Calculated properties

Ti6SiC2F6 [P-31m] was studied in rev-vdW-DF2, where its volume equals 12.3 Å3/atom.
Within PBEsol, BaGe7As6P6 [P-1] is found to have a theoretical Eg of 0.79 eV.
Within MACE-MPA-0 (machine-learned potential), Mo_V (site 1 of 2) in VSb2Se4 [P-1] (substitution level 1/4) (remark: doubtful: it includes the strain energy of another functional's geometry) is found to have an energy of substitution of 1.39 eV.
Within r2SCAN+D3(BJ), Sb_Se (site 1 of 5) in Mg2Cd4SSe5 [Pm] (substitution level 1/10) (remark: doubtful: it includes the strain energy of another functional's geometry) is found to have an energy of substitution of 3.08 eV.
A neutral In vacancy (12-fold site) in HfCoIn5 [P4/mmm] (28-atom cell) was studied in HISS, where its density of states within about 0.4 eV of the Fermi energy equals 0.307 states/eV per atom.
BeHg3Te2S2 [Cmm2] was studied in SevenNet-0 (machine-learned potential), where its maximum zone-centre phonon frequency ω_max of the modelled cell equals 451.6 cm⁻¹.
Within PBEsol, the V-Pt-Pd compound VPt6Pd [P4/mmm] is found to have an a-axis lattice constant of 3.878 Å and a c lattice constant of 7.766 Å.
Within HSE06, B_i⁰ in Zr-Pd-Au compound Zr2PdAu3 [P4mm] (periodic cell with 24 atoms) is found to have a density of states within about 0.4 eV of the Fermi energy of 0.296 states/eV per atom.
C_i⁰ in titanium niobium aluminum carbide (Ti3Nb2Al2C3) [R-3m] (periodic cell with 40 atoms) was studied in HISS, where its density of states within about 0.4 eV of the Fermi energy equals 0.289 states/eV per atom.
H_i⁰ in Zn-Al compound Zn7Al [C2/m] (periodic cell with 32 atoms) was studied in HSEsol (remark: doubtful), where its density of states within about 0.4 eV of the Fermi energy equals 0.273 states/eV per atom.
Within PBEsol, the Ru-Rh compound RuRh3 [I4/mmm] is found to have a bulk modulus B of 309 GPa.
Experiment gives Fe (Im-3m) a density of 7.86 g/cm³ (pure). Fe [P6/mmm] was studied in PBEsol (remark: doubtful), where its a-axis lattice constant equals 3.882 Å, its c lattice constant equals 2.371 Å, its theoretical density equals 8.992 g/cm3, its ⟨dNN⟩ equals 2.284 Å and its Fe–neighbour distance averaged over the 11 closest atoms equals 2.452 Å.
Al_Sb⁰ (next to 2 Al and 2 Ga) in ordered Ga0.625Al0.375Sb [Cmm2] (periodic cell with 32 atoms) was studied in r²SCAN, where its average outward relaxation of the first-neighbor shell around the defect equals -0.083 Å and its maximum atomic displacement in the host lattice equals 0.112 Å.
Within HSE06, the (111) facet of Zr-Cd compound ZrCd3 [Pm-3m] (thickness t = 7.5 Å) is found to have a density of states within about 0.2 eV of the Fermi energy of 0.763 states/eV per atom.
barium strontium aluminum oxide (Ba2SrAlO) [P4/mmm] was studied in r²SCAN, where its a-axis lattice constant equals 5.538 Å, its c lattice constant equals 5.069 Å, its theoretical density equals 4.328 g/cm3, its ⟨dNN⟩ equals 2.872 Å and its Al–neighbour distance averaged over the 12 closest atoms equals 3.808 Å.
The (11-20) facet of WMoSi2C4 [P3m1] (thickness t = 4.6 Å) was studied in PBEsol, where its surface energy σ equals 2.23 J/m².